Simulation summary

At the HSE06+D3 level, a sheet of GaTeSiAs (two layers, turned 180°, Te over As) (remark: doubtful) shows an electron affinity of 4.4 eV.
According to hybrid DFT (HSE06), a sheet of CrSCl (two layers, turned 180°, Cl over Cl) (remark: doubtful) has an electron affinity of 5.5 eV.
According to DFT-LDA, a sheet of Ga2TeSe (remark: doubtful) has an electron affinity of 4.1 eV.
According to HSE06+D3, a sheet of NbS2H (two layers, turned 180°, S over S) has an electron affinity of 4.0 eV.
At the HSE12s level, a 2D sheet of SrH₂S₂ (2L, parallel, top-layer H over bottom-layer S) shows an electron affinity of 1.1 eV.
At the BEEF-vdW level, a 2D sheet of NpO₂F₂ (2L, parallel orientation, O eclipsing O) shows an electron affinity of 7.6 eV.